Computed values

Hf2Ge2SeS (P4mm) by rSCAN (remark: doubtful) => density of states within about 0.2 eV of the Fermi energy 0.102 states/eV per atom